Calculated properties

At the r2SCAN+rVV10 level, ZrO₂:Mn (6.25 cat%) in the monoclinic P21/c phase with compensating V_O on 3.12% of sites (zero stress, one Zr₃₀Mn₂O₆₂ special quasirandom structure (SQS)) shows an average QTAIM atomic charge of Mn of 1.51 e, an average QTAIM atomic charge of Zr of 2.68 e and an average QTAIM atomic charge of O of -1.34 e.